DFT results

Task: estimate the DFT-PBEsol result for Nb5Si3 (space group I4/mcm, #140) (after r2SCAN structural relaxation).
Answer: product ρλ of resistivity and mean free path (constant mean free path, along a) 18.7 ×10⁻¹⁶ Ω m², product ρλ of resistivity and mean free path (constant mean free path, along c) 16.4 ×10⁻¹⁶ Ω m² and product ρλ of resistivity and mean free path (constant mean free path, from the conductivity's mean over directions) 17.9 ×10⁻¹⁶ Ω m²

Task: estimate the DFT-PBEsol result for NbInS2 (space group P-6m2, #187) (after r2SCAN structural relaxation).
Answer: product ρλ of resistivity and mean free path (constant mean free path, along a) 23.1 ×10⁻¹⁶ Ω m², product ρλ of resistivity and mean free path (constant mean free path, along c) 36.1 ×10⁻¹⁶ Ω m² and product ρλ of resistivity and mean free path (constant mean free path, from the conductivity's mean over directions) 26.3 ×10⁻¹⁶ Ω m²